compound & space group & case & functional & result \\
\hline
CsAuZnSe2 & Cmme & +3.38% shear strain between [001] and [100] & r²SCAN & average nearest-neighbour interatomic distance 2.715 Å; minimum distance from Cs to its nearest neighbors 3.752 Å; maximum first-shell bond length around cesium 3.829 Å \\
CuSbS & Pnma & on the lattice of CuSbSe & r²SCAN & average nearest-neighbour interatomic distance 2.397 Å; S-site bond length averaged over the 4 nearest neighbours 2.416 Å \\
Pd$_8$B$_3$C & P422 & on the lattice of Co8B3C & PBEsol & average nearest-neighbour interatomic distance 2.090 Å; Pd-site bond length averaged over the 4 nearest neighbours 2.091 Å \\
cassiterite (stannic oxide) & - & +3.6% biaxial strain in the (110) plane, other dimensions held & r²SCAN & average nearest-neighbour interatomic distance 2.098 Å; minimum distance from Sn to its nearest neighbors 2.074 Å; maximum first-shell bond length around tin 2.145 Å \\
Mg$_2$NiGa$_3$ & Pmm2 & on the lattice of Mg2PdGa3 & r²SCAN & average nearest-neighbour interatomic distance 2.572 Å; Ni-site bond length averaged over the 11 nearest neighbours 2.807 Å \\
YVN$_2$ & R$\bar{3}$m & on the lattice of YTaN2 & r²SCAN & average nearest-neighbour interatomic distance 2.250 Å; V-site bond length averaged over the 6 nearest neighbours 2.196 Å \\
CsO2Cl & C2/c & - & PBEsol & average nearest-neighbour interatomic distance 1.929 Å; Cs-site bond length averaged over the 6 nearest neighbours 3.075 Å \\
GeTiO$_4$ & Cc & +2% biaxial strain in the (100) plane, other dimensions held & r²SCAN & average nearest-neighbour interatomic distance 1.747 Å; minimum distance from O to its nearest neighbors 1.734 Å; maximum first-shell bond length around oxygen 1.805 Å \\
rock-salt lead(II) selenide & - & +1.5% shear strain between [110] and [001] & HSE06 & average nearest-neighbour interatomic distance 3.086 Å; minimum distance from Se to its nearest neighbors 3.086 Å; maximum first-shell bond length around selenium 3.086 Å \\
MgTiSe$_3$ & R$\bar{3}$ & on the lattice of MgSiSe3 & r²SCAN & average nearest-neighbour interatomic distance 2.538 Å; Ti-site bond length averaged over the 6 nearest neighbours 2.534 Å \\
OsRuP$_4$ & P2/m & on the lattice of OsRuAs4 & r²SCAN & average nearest-neighbour interatomic distance 2.428 Å; P-site bond length averaged over the 4 nearest neighbours 2.463 Å \\
TiMoSi & Fmmm & on the lattice of ZrMoSi & r²SCAN & average nearest-neighbour interatomic distance 2.632 Å; Ti-site bond length averaged over the 15 nearest neighbours 3.038 Å \\